{"compound": "Br-substituted a-HfO2 that started with 6.7 OH per nm², with 1.7 Br per nm² replacing OH", "system": "recoil ejection of HfBr from the surface, single-trajectory MD, 16.45 eV recoil of the whole HfBr group along the outward surface normal, 5 Hf-O bonds to the surface, Hf 2.58 Å below the highest atom, 1.19 nm² cell, 0 K, departing fragment including ligands taken along by the kicked atoms and excluding any that broke off", "method": "r²SCAN molecular dynamics", "remark": "may be off, as the trajectory didn't conserve energy well; a learned potential made the glass", "magnetic moment within the departing fragment's atomic spheres (at 14.8 fs) [μB]": 0.00, "magnetic moment within the departing fragment's atomic spheres (at 31.3 fs) [μB]": 0.00, "magnetic moment within the departing fragment's atomic spheres (at 50.8 fs) [μB]": 0.00, "magnetic moment within the departing fragment's atomic spheres (at 73.3 fs) [μB]": 0.00, "magnetic moment within the departing fragment's atomic spheres (at 101.78 fs) [μB]": 0.00, "magnetic moment within the departing fragment's atomic spheres (at 133.28 fs) [μB]": 0.00}
{"compound": "(111)-oriented aluminum with 4.8 × 10¹⁴ bromine atoms/cm² added to its bare surface", "system": "recoil ejection of AlBr2 from the surface, kick along the outward normal to the group AlBr2 as a whole, which has 1 Al-Al and 1 Al-Br bonds to the surface and whose Al lies 0.98 Å below the highest atom, 0.83 nm² cell at 0 K, one trajectory after a recoil of 4.764 eV, the departing fragment being the kicked atoms with any ligands that hung on them, less any that have broken away", "method": "r²SCAN molecular dynamics", "magnetic moment within the departing fragment's atomic spheres (at 268.88 fs) [μB]": 0.00, "magnetic moment within the departing fragment's atomic spheres (at 413.02 fs) [μB]": 0.00}
{"compound": "Cl/Si(100) at a coverage of 13.5 nm⁻² (substrate initially bare with p(2×2) buckled dimers)", "system": "recoil ejection of SiCl3 from the surface, kick along the outward normal to the group SiCl3 as a whole, which has 1 Si-Si bond to the surface and whose Si lies 1.88 Å below the highest atom, 1.18 nm² cell at 0 K, one trajectory after a recoil of 3.445 eV, the departing fragment being the kicked atoms with any ligands that hung on them, less any that have broken away", "method": "r²SCAN molecular dynamics", "remark": "may be off, as the trajectory didn't conserve energy well", "magnetic moment within the departing fragment's atomic spheres (at 23.68 fs) [μB]": 0.00, "magnetic moment within the departing fragment's atomic spheres (at 51.5 fs) [μB]": 0.00, "magnetic moment within the departing fragment's atomic spheres (at 83.3 fs) [μB]": 0.00, "magnetic moment within the departing fragment's atomic spheres (at 131 fs) [μB]": 0.00, "magnetic moment within the departing fragment's atomic spheres (at 270.11 fs) [μB]": 0.08, "magnetic moment within the departing fragment's atomic spheres (at 373.45 fs) [μB]": 0.09}
{"compound": "α-quartz SiO2(0001) with a geminal silanol density of 9.7 nm⁻²", "system": "recoil ejection of Si(OH)2 from the surface, single-trajectory MD, 17.04 eV recoil of the whole Si(OH)2 group along the outward surface normal, 2 Si-O bonds to the surface, Si 1.00 Å below the highest atom, 1.44 nm² cell, 0 K, departing fragment including ligands taken along by the kicked atoms and excluding any that broke off", "method": "r²SCAN molecular dynamics", "remark": "may be off, as the trajectory didn't conserve energy well", "magnetic moment within the departing fragment's atomic spheres (at 7.45 fs) [μB]": 0.00, "magnetic moment within the departing fragment's atomic spheres (at 16.48 fs) [μB]": 0.00, "magnetic moment within the departing fragment's atomic spheres (at 26.6 fs) [μB]": 0.00, "magnetic moment within the departing fragment's atomic spheres (at 42.45 fs) [μB]": 0.00, "magnetic moment within the departing fragment's atomic spheres (at 72.28 fs) [μB]": 0.00, "magnetic moment within the departing fragment's atomic spheres (at 119.58 fs) [μB]": 0.00}
{"compound": "rearranged form of amorphous Al2O3 with F, then modified (O replaced by 2 F: 1.8 per nm²)", "system": "recoil ejection of AlF from the surface, single trajectory, 13.15 eV kick to the whole AlF group along the outward normal (1 Al-O and 3 Al-F surface bonds, Al 1.46 Å below the topmost atom), 1.11 nm² cell at 0 K, fragment taken as the kicked atoms with the ligands they carried, less any lost on the way", "method": "r²SCAN molecular dynamics", "remark": "a learned potential made the glass", "magnetic moment within the departing fragment's atomic spheres (at 100.76 fs) [μB]": 0.18, "magnetic moment within the departing fragment's atomic spheres (at 121.87 fs) [μB]": 0.27}
{"compound": "(110)-oriented tungsten with 28.3 × 10¹⁴ hydrogen atoms/cm² added to its bare surface", "system": "recoil ejection of WH from the surface, kick along the outward normal to the group WH as a whole, which has 10 W-W and 4 W-H bonds to the surface and whose W lies 1.73 Å below the highest atom, 0.85 nm² cell at 0 K, one trajectory after a recoil of 11.28 eV, the departing fragment being the kicked atoms with any ligands that hung on them, less any that have broken away", "method": "r²SCAN molecular dynamics", "magnetic moment within the departing fragment's atomic spheres (at 178.2 fs) [μB]": 1.89, "magnetic moment within the departing fragment's atomic spheres (at 249.14 fs) [μB]": 1.84, "magnetic moment within the departing fragment's atomic spheres (at 332.56 fs) [μB]": 1.88, "magnetic moment within the departing fragment's atomic spheres (at 420.19 fs) [μB]": 1.91}